| Compound | Space group | System | Functional | Remark | Isotropic ²⁹Si hyperfine coupling a [MHz] | Axial ²⁹Si hyperfine coupling b (A∥ = a + 2b) [MHz] |
|---|---|---|---|---|---|---|
| diamond cubic silicon | No. 227 | oxygen–selenium defect pair (O_i–Se_Si), charge +1, spin 1/2, about Cs symmetry, nucleus: Si with 4 Si at 2.35 to 2.36 Å, 5.83 Å from the atom with the most spin, mean of 2 alike | r2SCAN on HSE06 geometries | probably depends on the cell's size; the isotropic part lacks core polarization | -18.4 | -0.63 |